HSE06@PBE predicts that Li$_{2}$SrSiO$_{4}$ (space group P3$_{1}$21) (at 5 gigapascals) has a calculated minimum direct band gap of 6.949 eV.
GGA-PBEsol gives ordered Sn$_{0.5}$Ge$_{0.5}$ (space group P6$_{3}$/mmc) a Fermi velocity averaged over the Fermi surface of 9.235 10⁵ m/s and a total energy with respect to the P3m1 structure of 75.59 meV atom⁻¹.
PBEsol+U gives NaAgCuF$_{4}$ (space group Pc) a net spin moment of 0.14 μB per atom.
GGA-PBE predicts that ScInGa2O6 (space group P-3m1) has a m$_{e}$* of 0.31 m_0.
GGA-PBE predicts that ordered In$_{0.5}$Ga$_{0.5}$Sb (space group P3m1) (remark: without LO-TO splitting) has an ω$_{max}$(Γ) of 212 cm⁻¹.
PBEsol+D3(BJ) gives Zn5Ga (space group P-6m2) (-4.5% uniaxial strain along [1-100]) (remark: doubtful: the k-mesh, or the interpolation on it, may be too coarse) a near-Fermi-level density of states (DOS, window half-width ≈ 0.2 eV) of 0.248 states/eV per atom.
GGA-PBEsol gives Sr$_{2}$RuNbO$_{6}$ (space group I4/m) ((001) in-plane biaxial strain of -1.5%) a near-Fermi-level density of states (DOS, window half-width ≈ 0.2 eV) of 0.325 states/eV per atom, a spin polarization ratio near the Fermi energy of -74.64 %, a max. atomic spin moment m$_{s}$ of 0.731 μ_B, a strain-induced change in total energy of 6.155 meV atom⁻¹ and an average in-plane stress (tensile positive) of -5.357 GPa.
r²SCAN+D3(BJ) gives wurtzite CdSe an arithmetic mean of the Voigt and Reuss shear moduli of 14.35 GPa, a VRH-averaged elastic modulus E of 39.52 GPa, a single-crystal elastic constant C11 of 73.73 GPa, a single-crystal elastic constant C12 of 46.74 GPa and a single-crystal elastic constant C13 of 39.60 GPa. When it is measured, the shear modulus is 15.3 GPa, the Young's modulus is 42 GPa, the C11 is 74.1 GPa (hexagonal, single crystal, 298 K), the C12 is 45.2 GPa (single crystal, 298 K) and the C13 is 39.3 GPa (single crystal, 298 K).
GGA-PBEsol predicts that ordered Sc$_{0.6}$In$_{0.4}$N (space group R-3m) ((0001) in-plane biaxial strain of -2.4%) has a hole effective mass (harmonic mean over directions) of 0.401 m_0, a strain-induced change in total energy of 20.55 meV atom⁻¹ and an average in-plane stress (tensile positive) of -11.87 GPa.
MACE-MPA-0 (machine-learned potential) gives ScInSi$_{2}$O$_{7}$ (space group C2/c) a formation enthalpy of -2.87 eV atom⁻¹.
GGA-PBE gives LiBiTe$_{2}$ (space group R3m) a mean atomic volume of 39.0 Å³/atom.
MACE-MPA-0 (machine-learned potential) gives CaCuS$_{2}$ (space group P4/mmm) a mean atomic volume of 20.3 Å³/atom.
GFN1-xTB (tight binding) predicts that InGaAlAs$_{3}$ (space group Pmm2) has a mean atomic volume of 23.6 Å³/atom.
revPBE predicts that NaAuCl2 (space group Amm2) (remark: doubtful: it relaxed to a cell whose proportions differ from the given one's by over 8%) has a mean atomic volume of 24.4 Å³/atom.
GFN1-xTB (tight binding) predicts that Ti4O5 (space group I4/m) has a near-Fermi-level density of states (DOS, window half-width ≈ 0.2 eV) of 1.949 states/eV per atom.
r²SCAN+rVV10 predicts that SbBP$_{2}$ (space group P-3m1) has a near-Fermi-level density of states (DOS, window half-width ≈ 0.2 eV) of 0.195 states/eV per atom.
GGA-PBEsol gives Fe$_{2}$SiP (space group Pmc2$_{1}$) (nonmagnetic calculation) a near-Fermi-level density of states (DOS, window half-width ≈ 0.2 eV) of 0.752 states/eV per atom.
GGA-PBEsol predicts that ordered Si$_{0.5}$Ge$_{0.5}$ (space group P2$_{1}$/m) ((001) in-plane biaxial strain of -2.4%) has a strain-induced change in total energy of 14.53 meV atom⁻¹ and an average in-plane stress (tensile positive) of -4.340 GPa.
DFT-LDA gives TiGaO3 (space group R3c) a near-Fermi-level density of states (DOS, window half-width ≈ 0.2 eV) of 0.555 states/eV per atom, a spin polarization ratio near the Fermi energy of 93.01 % and a max. atomic spin moment m$_{s}$ of 0.833 μ_B.
HSE gives Sc2InAlO6 (space group P-6m2) (at 16 GPa) a calculated electronic band gap of 4.71 eV.
rev-vdW-DF2 gives Ge$_{2}$SbGaS$_{5}$ (space group P3m1) a mean atomic volume of 20.7 Å³/atom.
HSE gives Ba$_{2}$TiSnO$_{6}$ (space group P4/mmm) ((001) in-plane biaxial strain of -0.75%) a calculated electronic band gap of 3.62 eV.
SevenNet-l3i5 (machine-learned potential) gives Pd2NCl (space group P42) a mean atomic volume of 20.1 Å³/atom.
r²SCAN gives LaMnO3 (space group Pnma) (+1.6% biaxial strain in the (001) plane, other dimensions held) a nearest-neighbor distance averaged over all atoms of 2.093 Å, a smallest first-neighbour distance of lanthanum of 2.431 Å and a longest La bond length in the first coordination shell of 2.814 Å.